{"compound": "ZnO", "space_group": "P4_2/mnm", "system": "Cu(i)[0] defect, calculated in a cell of 32 atoms", "experimental value": "undoped ZnO (phase not stated): band gap = 3.37 eV (direct, bulk, approximate)", "method": "r²SCAN", "computed width of the largest electronic gap close to E_F [eV]": 0.865, "computed HOMO-LUMO gap [eV]": 0.000}
{"compound": "AlInGa2S6", "space_group": "R3", "method": "HSE06@PBE", "computed width of the largest electronic gap close to E_F [eV]": 2.127, "computed HOMO-LUMO gap [eV]": 2.127}
{"compound": "Li2Be2GeS", "space_group": "P4mm", "method": "HSE", "computed width of the largest electronic gap close to E_F [eV]": 1.014, "computed HOMO-LUMO gap [eV]": 1.014}
{"compound": "Mo3S4SeTe", "space_group": "Cm", "system": "Te(i)[0] defect, calculated in a cell of 27 atoms", "method": "LDA", "computed width of the largest electronic gap close to E_F [eV]": 0.471, "computed HOMO-LUMO gap [eV]": 0.471}
{"compound": "KSbP2S7", "space_group": "C2", "method": "AM05", "computed width of the largest electronic gap close to E_F [eV]": 2.240, "computed HOMO-LUMO gap [eV]": 2.240}
{"compound": "CdS", "space_group": "P-3m1", "experimental value": "CdS (phase not stated): band gap = 2.42 eV (direct, bulk)", "method": "r²SCAN", "computed width of the largest electronic gap close to E_F [eV]": 1.162, "computed HOMO-LUMO gap [eV]": 1.162}
{"compound": "β-RuP4", "system": "Tc(Ru) defect (site 1 of 2), site fraction 1/6", "experimental value": "undoped RuP4 (h, triclinic, P-1): band gap = 0.64 eV (powder, 400 to 550 K, thermal gap, twice the resistivity activation energy, resistivity vs temperature)", "method": "GGA-PBEsol", "computed width of the largest electronic gap close to E_F [eV]": 1.069, "computed HOMO-LUMO gap [eV]": 0.000}
{"compound": "Be2SiGeAs4", "space_group": "I-4", "system": "Al(Si) defect, site fraction 1/5", "method": "GGA-PBE", "computed width of the largest electronic gap close to E_F [eV]": 0.565, "computed HOMO-LUMO gap [eV]": 0.000}
{"compound": "ordered W0.5Mo0.5O3", "space_group": "Pm", "system": "vanadium substituting for tungsten, site fraction 1/4", "method": "optB88-vdW", "computed width of the largest electronic gap close to E_F [eV]": 0.889, "computed HOMO-LUMO gap [eV]": 0.000}
{"compound": "ordered ZnSe0.25S0.75", "space_group": "P-43m", "system": "Ga(Zn) defect, site fraction 1/16", "method": "r²SCAN+D3(BJ)", "computed width of the largest electronic gap close to E_F [eV]": 1.700, "computed HOMO-LUMO gap [eV]": 0.000}
{"compound": "ordered Sc0.5Al0.5N", "space_group": "Cm", "system": "Sr(Sc) defect (site 2 of 3), dopant: Sr, 8.33%", "method": "GGA-PBE", "computed width of the largest electronic gap close to E_F [eV]": 2.793, "computed HOMO-LUMO gap [eV]": 0.154}
{"compound": "WMoSeTe3", "space_group": "P3m1", "system": "Bi(Te) defect (site 1 of 3), site fraction 1/12", "method": "LDA", "computed width of the largest electronic gap close to E_F [eV]": 0.362, "computed HOMO-LUMO gap [eV]": 0.000}
{"compound": "tetragonal PtS", "system": "Sb(Pt) defect, site fraction 1/16", "experimental value": "undoped PtS (tetragonal, B17, P42/mmc): optical gap = 0.8 eV (polycrystal)", "method": "revTPSS", "computed width of the largest electronic gap close to E_F [eV]": 0.257, "computed HOMO-LUMO gap [eV]": 0.000}
{"compound": "ferroelectric orthorhombic HfO2", "system": "La(Hf) defect, site fraction 1/8", "experimental value": "undoped HfO2 (phase not stated): band gap = 5.8 eV", "method": "r²SCAN", "computed width of the largest electronic gap close to E_F [eV]": 4.125, "computed HOMO-LUMO gap [eV]": 0.438}
{"compound": "ordered PbS0.5Te0.5", "space_group": "R-3m", "system": "V(Te)[0] defect, calculated in a cell of 28 atoms", "method": "HSE06@PBE", "computed width of the largest electronic gap close to E_F [eV]": 0.412, "computed HOMO-LUMO gap [eV]": 0.402}
{"compound": "Ge2SeTe", "space_group": "P3m1", "method": "LAK", "computed width of the largest electronic gap close to E_F [eV]": 0.480, "computed HOMO-LUMO gap [eV]": 0.480}